Calculated properties

cubic zirconium(III) nitride (ZrN) (space group Fm3̄m, no. 225), C diffusing interstitially, in its equilibrium configuration C kicks out a host N atom and occupies its site
functional: PBEsol on rescaled r2SCAN geometries
remark: not checked against measurements
migration barrier for diffusion in three dimensions (without zero-point energy): 2.19 eV
migration barrier for diffusion in three dimensions (with zero-point energy from r2SCAN): 2.16 eV

tetragonal titanium trialuminide (TiAl₃) (space group I4/mmm, no. 139), F diffusing interstitially
functional: r2SCAN+rVV10 on rescaled r2SCAN geometries
remark: not checked against measurements
migration barrier for diffusion in three dimensions (without zero-point energy): 0.69 eV
migration barrier for diffusion in three dimensions (with zero-point energy from r2SCAN): 0.68 eV

VC (space group Fm-3m), H migration by the interstitial mechanism
functional: r²SCAN
remark: not checked against measurements; run without spin, though r2SCAN would give the crystal moments
migration barrier for diffusion in three dimensions (without zero-point energy): 0.39 eV
migration barrier for diffusion in three dimensions (with zero-point energy): 0.28 eV

Ti (space group P63/mmc), N migration by the interstitial mechanism
functional: PBEsol on rescaled r2SCAN geometries
remark: the same calculation in r2SCAN missed its lab check on diffusivities
migration barrier for diffusion in three dimensions (without zero-point energy): 2.39 eV
migration barrier for diffusion in three dimensions (with zero-point energy from r2SCAN): 2.36 eV

hexagonal dipalladium silicide (Pd₂Si) (space group P6̄2m, no. 189), H diffusing interstitially
functional: r2SCAN+rVV10 on rescaled r2SCAN geometries
remark: not checked against measurements
migration barrier for diffusion in three dimensions (without zero-point energy): 0.46 eV
migration barrier for diffusion in three dimensions (with zero-point energy from r2SCAN): 0.45 eV

cubic elemental rhodium (Rh) (space group Fm3̄m, no. 225), Cl diffusing interstitially
functional: PBEsol on rescaled r2SCAN geometries
remark: not checked against measurements; the small cell strains the interstitial, raising its energy; the small cell strains the saddle, raising its energy
migration barrier for diffusion in three dimensions (without zero-point energy): 1.50 eV
migration barrier for diffusion in three dimensions (with zero-point energy from r2SCAN): 1.49 eV

cubic trimolybdenum silicide (Mo₃Si) (space group Pm3̄n, no. 223), O diffusing interstitially
functional: PBEsol on rescaled r2SCAN geometries
remark: not checked against measurements
migration barrier for diffusion in three dimensions (without zero-point energy): 0.78 eV
migration barrier for diffusion in three dimensions (with zero-point energy from r2SCAN): 0.75 eV

orthorhombic molybdenum hemicarbide (Mo₂C) (space group Pbcn, no. 60), H diffusing interstitially
functional: r2SCAN+rVV10 on rescaled r2SCAN geometries
remark: not checked against measurements
migration barrier for diffusion in three dimensions (without zero-point energy): 1.07 eV
migration barrier for diffusion in three dimensions (with zero-point energy from r2SCAN): 1.13 eV

cubic molybdenum (Mo) (space group Im3̄m, no. 229), C diffusing interstitially
functional: PBEsol on rescaled r2SCAN geometries
remark: the same calculation in r2SCAN missed its lab check on diffusivities
migration barrier for diffusion in three dimensions (without zero-point energy): 1.38 eV
migration barrier for diffusion in three dimensions (with zero-point energy from r2SCAN): 1.34 eV

cubic aluminium (Al) (space group Fm3̄m, no. 225), O diffusing interstitially
functional: r²SCAN
remark: this method missed its lab check on diffusivities
migration barrier for diffusion in three dimensions (without zero-point energy): 1.27 eV
migration barrier for diffusion in three dimensions (with zero-point energy): 1.24 eV

Mo3Al (space group Pm-3n), O migration by the interstitial mechanism
functional: RPBE on rescaled r2SCAN geometries
remark: not checked against measurements
migration barrier for diffusion in three dimensions (without zero-point energy): 0.40 eV
migration barrier for diffusion in three dimensions (with zero-point energy from r2SCAN): 0.37 eV

trigonal tantalum heminitride (Ta₂N) (space group P3̄1m, no. 162), F diffusing interstitially
functional: PBEsol on rescaled r2SCAN geometries
remark: not checked against measurements; reaching this path from the most stable site may cost more
migration barrier for diffusion in three dimensions (without zero-point energy): 1.24 eV
migration barrier for diffusion in three dimensions (with zero-point energy from r2SCAN): 1.22 eV

Cu (space group Fm-3m), He migration by the interstitial mechanism
functional: RPBE on rescaled r2SCAN geometries
remark: not checked against measurements
migration barrier for diffusion in three dimensions (without zero-point energy): 0.06 eV
migration barrier for diffusion in three dimensions (with zero-point energy from r2SCAN): 0.04 eV

cubic vanadium metal (V) (space group Im3̄m, no. 229), O diffusing interstitially
functional: RPBE on rescaled r2SCAN geometries
remark: the same calculation in r2SCAN missed its lab check on diffusivities; run without spin, though r2SCAN would give the crystal moments
migration barrier for diffusion in three dimensions (without zero-point energy): 1.12 eV
migration barrier for diffusion in three dimensions (with zero-point energy from r2SCAN): 1.09 eV

RuSi (space group Pm-3m), O migration by the interstitial mechanism
functional: RPBE on rescaled r2SCAN geometries
remark: not checked against measurements; reaching this path from the most stable site may cost more
migration barrier for diffusion in three dimensions (without zero-point energy): 0.46 eV
migration barrier for diffusion in three dimensions (with zero-point energy from r2SCAN): 0.48 eV

cubic hafnium(III) nitride (HfN) (space group Fm3̄m, no. 225), O diffusing interstitially
functional: RPBE on rescaled r2SCAN geometries
remark: not checked against measurements
migration barrier for diffusion in three dimensions (without zero-point energy): 2.21 eV
migration barrier for diffusion in three dimensions (with zero-point energy from r2SCAN): 2.17 eV

Co (space group Fm-3m), B migration by the interstitial mechanism, ferromagnetic
functional: PBEsol on rescaled RPBE geometries
remark: the same calculation in RPBE missed its lab check on diffusivities
migration barrier for diffusion in three dimensions (without zero-point energy): 1.57 eV
migration barrier for diffusion in three dimensions (with zero-point energy from RPBE): 1.54 eV

cubic platinum (Pt) (space group Fm3̄m, no. 225), O diffusing interstitially
functional: r2SCAN+rVV10 on rescaled r2SCAN geometries
remark: the same calculation in r2SCAN missed its lab check on diffusivities; run without spin, though r2SCAN would give the crystal moments
migration barrier for diffusion in three dimensions (without zero-point energy): 1.67 eV
migration barrier for diffusion in three dimensions (with zero-point energy from r2SCAN): 1.63 eV

cubic ruthenium monoaluminide (RuAl) (space group Pm3̄m, no. 221), He diffusing interstitially
functional: PBEsol on rescaled r2SCAN geometries
remark: not checked against measurements; the barrier differs much at the rougher settings that chose the path
migration barrier for diffusion in three dimensions (without zero-point energy): 0.37 eV
migration barrier for diffusion in three dimensions (with zero-point energy from r2SCAN): 0.36 eV

cubic AlIr (space group Pm3̄m, no. 221), O diffusing interstitially
functional: RPBE on rescaled r2SCAN geometries
remark: not checked against measurements; the real crystal is probably full of vacancies, unlike this ideal one
migration barrier for diffusion in three dimensions (without zero-point energy): 0.20 eV
migration barrier for diffusion in three dimensions (with zero-point energy from r2SCAN): 0.17 eV

cubic palladium (Pd) (space group Fm3̄m, no. 225), N diffusing interstitially
functional: r²SCAN
remark: this method missed its lab check on diffusivities; run without spin, though r2SCAN would give the crystal moments
migration barrier for diffusion in three dimensions (without zero-point energy): 0.98 eV
migration barrier for diffusion in three dimensions (with zero-point energy): 0.97 eV

Ir (space group Fm-3m), S migration by the interstitial mechanism
functional: r²SCAN
remark: not checked against measurements; the small cell strains the interstitial, raising its energy; the small cell strains the saddle, raising its energy
migration barrier for diffusion in three dimensions (without zero-point energy): 1.88 eV
migration barrier for diffusion in three dimensions (with zero-point energy): 1.87 eV

cubic wolfram (W) (space group Im3̄m, no. 229), P diffusing interstitially
functional: RPBE on rescaled r2SCAN geometries
remark: not checked against measurements; the barrier differs much at the rougher settings that chose the path
migration barrier for diffusion in three dimensions (without zero-point energy): 0.33 eV
migration barrier for diffusion in three dimensions (with zero-point energy from r2SCAN): 0.30 eV

orthorhombic titanium disilicide (TiSi₂) (space group Cmcm, no. 63), F diffusing interstitially
functional: RPBE on rescaled r2SCAN geometries
remark: not checked against measurements
migration barrier for diffusion in three dimensions (without zero-point energy): 0.63 eV
migration barrier for diffusion in three dimensions (with zero-point energy from r2SCAN): 0.61 eV